Calculated properties

Within r2SCAN, Ba3MgSb2O9 [P63/mmc] (at 600 K) is found to have a phonon frequency at which cumulative κ_lat reaches 50% of the total of 62 cm-1 and a phonon frequency at which cumulative κ_lat reaches 90% of the total of 285 cm-1.
2H-silver gallium oxide (temperature: 300 K) was studied in r2SCAN, where its phonon frequency at which cumulative κ_lat reaches 50% of the total equals 90 cm-1 and its phonon frequency at which cumulative κ_lat reaches 90% of the total equals 223 cm-1.
Within r2SCAN, AlAgGeO4 [I-4] (temperature: 300 K) is found to have a phonon frequency at which cumulative κ_lat reaches 50% of the total of 42 cm-1 and a phonon frequency at which cumulative κ_lat reaches 90% of the total of 265 cm-1.
Within r2SCAN+rVV10, CrAgP2Se6 [C2] (temperature: 300 K) is found to have a phonon frequency at which cumulative κ_lat reaches 50% of the total of 22 cm-1 and a phonon frequency at which cumulative κ_lat reaches 90% of the total of 77 cm-1.
Within r2SCAN, BaAl2TeO6 [C2/c] (at 300 K) is found to have a phonon frequency at which cumulative κ_lat reaches 50% of the total of 53 cm-1 and a phonon frequency at which cumulative κ_lat reaches 90% of the total of 271 cm-1.
Ga2ZnSe2S2 [C2] (temperature: 300 K) was studied in r2SCAN, where its phonon frequency at which cumulative κ_lat reaches 50% of the total equals 45 cm-1 and its phonon frequency at which cumulative κ_lat reaches 90% of the total equals 78 cm-1.
Within r2SCAN, CuSr2F6 [Cmce] (temperature: 300 K) is found to have a phonon frequency at which cumulative κ_lat reaches 50% of the total of 60 cm-1 and a phonon frequency at which cumulative κ_lat reaches 90% of the total of 183 cm-1.
Sr2BaGe3O9 [P-1] (temperature: 600 K) was studied in r2SCAN, where its phonon frequency at which cumulative κ_lat reaches 50% of the total equals 39 cm-1 and its phonon frequency at which cumulative κ_lat reaches 90% of the total equals 210 cm-1.
Within r2SCAN, ReBa2LiN4 [P21/m] (temperature: 600 K) is found to have a phonon frequency at which cumulative κ_lat reaches 50% of the total of 45 cm-1 and a phonon frequency at which cumulative κ_lat reaches 90% of the total of 365 cm-1.
sodalite (Al3Na4Si3O12Cl) (temperature: 300 K) was studied in r2SCAN, where its phonon frequency at which cumulative κ_lat reaches 50% of the total equals 45 cm-1 and its phonon frequency at which cumulative κ_lat reaches 90% of the total equals 145 cm-1.
half-Heusler AlLiSi (temperature: 300 K) was studied in r2SCAN, where its phonon frequency at which cumulative κ_lat reaches 50% of the total equals 131 cm-1 and its phonon frequency at which cumulative κ_lat reaches 90% of the total equals 236 cm-1.
YPS [Pnma] (temperature: 600 K) was studied in r2SCAN, where its phonon frequency at which cumulative κ_lat reaches 50% of the total equals 83 cm-1 and its phonon frequency at which cumulative κ_lat reaches 90% of the total equals 182 cm-1.
Within r2SCAN, YSi3N5 [P212121] (temperature: 300 K) is found to have a phonon frequency at which cumulative κ_lat reaches 50% of the total of 70 cm-1 and a phonon frequency at which cumulative κ_lat reaches 90% of the total of 390 cm-1.
Within r2SCAN, AlB2-type zirconium diboride [P6/mmm] (temperature: 600 K) is found to have a phonon frequency at which cumulative κ_lat reaches 50% of the total of 156 cm-1 and a phonon frequency at which cumulative κ_lat reaches 90% of the total of 556 cm-1.
cobalt (Co) [P4132] (temperature: 300 K) was studied in r2SCAN, where its phonon frequency at which cumulative κ_lat reaches 50% of the total equals 68 cm-1 and its phonon frequency at which cumulative κ_lat reaches 90% of the total equals 238 cm-1.
Tm2CdS4 [Fd-3m] (at 300 K) was studied in r2SCAN, where its phonon frequency at which cumulative κ_lat reaches 50% of the total equals 29 cm-1 and its phonon frequency at which cumulative κ_lat reaches 90% of the total equals 89 cm-1.
Al4SrS7 [Pmn21] (temperature: 300 K) was studied in r2SCAN, where its phonon frequency at which cumulative κ_lat reaches 50% of the total equals 74 cm-1 and its phonon frequency at which cumulative κ_lat reaches 90% of the total equals 361 cm-1.
potassium bismuth tungstate (KBiW2O8) [C2/c] (temperature: 300 K) was studied in r2SCAN, where its phonon frequency at which cumulative κ_lat reaches 50% of the total equals 59 cm-1 and its phonon frequency at which cumulative κ_lat reaches 90% of the total equals 415 cm-1.
Within r2SCAN, sodium gallate (NaGaO2) [R-3m] (temperature: 600 K) is found to have a phonon frequency at which cumulative κ_lat reaches 50% of the total of 122 cm-1 and a phonon frequency at which cumulative κ_lat reaches 90% of the total of 283 cm-1.
Fe3MnO5 [Cmcm] (temperature: 300 K) was studied in r2SCAN+U, where its phonon frequency at which cumulative κ_lat reaches 50% of the total equals 82 cm-1 and its phonon frequency at which cumulative κ_lat reaches 90% of the total equals 259 cm-1.
pyrochlore lutetium stannate (temperature: 300 K) was studied in r2SCAN, where its phonon frequency at which cumulative κ_lat reaches 50% of the total equals 48 cm-1 and its phonon frequency at which cumulative κ_lat reaches 90% of the total equals 265 cm-1.
Within r2SCAN+rVV10, Sn2MnTe4 [C2/m] (temperature: 300 K) is found to have a phonon frequency at which cumulative κ_lat reaches 50% of the total of 28 cm-1 and a phonon frequency at which cumulative κ_lat reaches 90% of the total of 69 cm-1.
ordered Sn0.5Ge0.5Se2 [P-42c] (temperature: 300 K) was studied in r2SCAN+rVV10, where its phonon frequency at which cumulative κ_lat reaches 50% of the total equals 30 cm-1 and its phonon frequency at which cumulative κ_lat reaches 90% of the total equals 81 cm-1.
Within r2SCAN, LaBaBS4 [P21/m] (temperature: 300 K) is found to have a phonon frequency at which cumulative κ_lat reaches 50% of the total of 35 cm-1 and a phonon frequency at which cumulative κ_lat reaches 90% of the total of 177 cm-1.
Within r2SCAN, RhGaF6 [R-3] (temperature: 600 K) is found to have a phonon frequency at which cumulative κ_lat reaches 50% of the total of 76 cm-1 and a phonon frequency at which cumulative κ_lat reaches 90% of the total of 180 cm-1.
Within r2SCAN+rVV10, antimony telluroiodide (SbTeI) [C2/m] (temperature: 600 K) is found to have a phonon frequency at which cumulative κ_lat reaches 50% of the total of 31 cm-1 and a phonon frequency at which cumulative κ_lat reaches 90% of the total of 121 cm-1.
CrNaRb2F6 [Fm-3m] (temperature: 300 K) was studied in r2SCAN+U, where its phonon frequency at which cumulative κ_lat reaches 50% of the total equals 54 cm-1 and its phonon frequency at which cumulative κ_lat reaches 90% of the total equals 124 cm-1.
Within r2SCAN, orthorhombic cadmium diphosphide (temperature: 600 K) is found to have a phonon frequency at which cumulative κ_lat reaches 50% of the total of 31 cm-1 and a phonon frequency at which cumulative κ_lat reaches 90% of the total of 63 cm-1.
Within r2SCAN, RuB2 [Pmmn] (at 600 K) is found to have a phonon frequency at which cumulative κ_lat reaches 50% of the total of 137 cm-1 and a phonon frequency at which cumulative κ_lat reaches 90% of the total of 235 cm-1.
Within r2SCAN, CaPdTe [P63/mmc] (at 300 K) is found to have a phonon frequency at which cumulative κ_lat reaches 50% of the total of 39 cm-1 and a phonon frequency at which cumulative κ_lat reaches 90% of the total of 109 cm-1.
aluminum monoselenide (AlSe) [P63mc] (temperature: 600 K) was studied in r2SCAN+rVV10, where its phonon frequency at which cumulative κ_lat reaches 50% of the total equals 67 cm-1 and its phonon frequency at which cumulative κ_lat reaches 90% of the total equals 113 cm-1.
VPtO4 [I41md] (temperature: 300 K) was studied in r2SCAN, where its phonon frequency at which cumulative κ_lat reaches 50% of the total equals 79 cm-1 and its phonon frequency at which cumulative κ_lat reaches 90% of the total equals 172 cm-1.